Crystal & Case & Theory & Remark & ΔE$_{TS}$ (vs. separated reactants) [eV] & Energy barrier with respect to the adsorbed state [eV] \\
\hline
amorphous HfO$_{2}$ surface bearing 6.7 OH groups per nm² & reaction [C8H17S]* + HfCp(NMe2)3 → NMe2* + [C8H17S]Hf(C5H5)(NMe2)2 (HfCp(NMe2)3 = (cyclopentadienyl)tris(dimethylamido)hafnium) at a full inhibitor layer of 1-octanethiol (bound by OctSH + OH* → C8H17S* + H2O; 4.2 per nm²), 1.19 nm² surface unit cell & HSE06-D3(BJ)//r2SCAN+rVV10 & not checked against measurements; from a constrained structure, not a true saddle; one patch of a glass that a learned potential made & 3.58 & 4.25 \\